Simulation summary

TiZr5N6 (Pmmm)
functional: GGA-PBEsol
electronic density of states near the Fermi level (within about 0.4 eV): 0.347 states/eV per atom

WReSnNbS8 (Pmm2)
functional: LDA
electronic density of states near the Fermi level (within about 0.4 eV): 0.371 states/eV per atom

Hf2WSiO8 (P3m1), at a pressure of 8 GPa
functional: GGA-PBE
electronic density of states near the Fermi level (within about 0.4 eV): 0.357 states/eV per atom

Sn4S3Se2Te3 (Pm)
functional: optB86b-vdW
electronic density of states near the Fermi level (within about 0.4 eV): 0.299 states/eV per atom

Al2Ni9Nb (P4/mmm)
functional: GGA-PBEsol
remark: doubtful
electronic density of states near the Fermi level (within about 0.4 eV): 0.499 states/eV per atom

W2Nb2SSe7 (P3m1)
functional: rev-vdW-DF2
electronic density of states near the Fermi level (within about 0.4 eV): 0.390 states/eV per atom

Si2GeSn (Cm)
functional: GGA-PBE
electronic density of states near the Fermi level (within about 0.4 eV): 0.113 states/eV per atom

MnFePtNi9 (Amm2), +1.2% biaxial strain in the (001) plane
functional: GGA-PBEsol
electronic density of states near the Fermi level (within about 0.4 eV): 1.169 states/eV per atom
electron spin polarization in an energy window around EF: -36.79 %
largest atomic spin magnetic moment: 3.258 μ_B
elastic strain energy: 3.684 meV/atom
half-trace of the in-plane stress tensor (compression negative): 4.567 GPa

VMoS3Te (Pmn21)
functional: PBE+D3(BJ)
remark: doubtful
electronic density of states near the Fermi level (within about 0.4 eV): 0.501 states/eV per atom

Ni3VSi8 (Cmmm)
functional: GGA-PBEsol
electronic density of states near the Fermi level (within about 0.4 eV): 0.439 states/eV per atom

RhZrSr3O7 (I4mm)
functional: r²SCAN
electronic density of states near the Fermi level (within about 0.4 eV): 0.278 states/eV per atom
electron spin polarization in an energy window around EF: -66.22 %
largest atomic spin magnetic moment: 0.621 μ_B

GaIn6P5As2 (I4mm)
functional: WC
remark: doubtful: the average over energy may be far from the value at the Fermi level itself, and can even change the other way
electronic density of states near the Fermi level (within about 0.4 eV): 0.441 states/eV per atom